First-principles data

| formula | symmetry | system | method | remark | result | lab value |
|---|---|---|---|---|---|---|
| Pd9Nb2Sb | P4/mmm, #123 | neutral antimony-on-palladium antisite defect (site 1 of 4), 24-atom supercell, referenced to the pure elements | HSE | doubtful: it includes the strain energy of another functional's geometry | ΔE_f 1.96 eV | - |
| Ag5Au6Ge (010) surface | C2/m, #12 | 13.0 Å slab | HSE | - | calculated energy gap 0.00 eV | - |
| AuLa2P2O | C2/m, #12 | - | vdW-DF-C09 | - | calculated energy gap 0.00 eV | - |
| Pd5Ir (11-20) surface | P-6m2, #187 | 4.1 Å slab | LDA | - | E_vac − E_F 5.03 eV | - |
| LiTiIrSn | F-43m | - | r²SCAN | - | median energy of optical transitions 3.405 eV | - |
| K4CdP2 | R-3m | - | r²SCAN | - | volume per atom 36.1 A^3/atom | - |
| Cu3Ni (110) surface | P4/mmm, #123 | 3.5 Å slab | PET-OMat-S (machine-learned potential) | - | surface energy γ 1.82 J/m² | - |
| Bi2S2Te | R-3m | sheet, 3 layers | r2SCAN+D3(BJ) | - | calculated energy gap 1.45 eV | - |
| α-potassium octahydrotriborate | - | boron-site aluminum (4-fold site), 1 out of 12 | r²SCAN | - | energy of substitution 0.54 eV | - |
| PoGa2Se4 (100) surface | I4/m, #87 | 3.8 Å slab | r²SCAN | - | avg. NN distance r_NN 2.485 angstrom; vertical distance between the film's topmost and bottommost nuclei 2.478 angstrom; smallest interatomic separation 2.400 angstrom | - |
| Cu3Ag (001) surface | Imma, #74 | 14.7 Å slab | HSE | doubtful: it includes the strain energy of another functional's geometry | surface energy γ 0.92 J/m² | - |
| ZrY5Sb6 (010) surface | C2/m, #12 | 6.4 Å slab | PET-MAD-S 1.6 (machine-learned potential) | - | surface energy γ 1.17 J/m² | - |
| La3CuAl3Si2 | P-62m | - | GGA-PBEsol | - | volume per atom 21.4 A^3/atom | - |
| VAgF6 | P4_2/mcm, #132 | neutral vacancy on the vanadium sublattice, 32 atoms/cell | r²SCAN | - | average outward displacement of the defect's nearest neighbors 0.514 angstrom; maximum host-atom displacement 0.646 angstrom | - |
| GaIn3As3Sb | R3m, #160 | neutral vacancy on the gallium sublattice, 32 atoms/cell | GGA-PBEsol | - | calculated HOMO-LUMO gap 0.000 eV | - |
| cubic CaGeO3 perovskite | Pm-3m | - | r²SCAN | - | bulk modulus B 206 GPa | CaGeO3 (GdFeO3-type perovskite, Pnma): bulk modulus = 194 GPa (isothermal, from high-pressure compression) |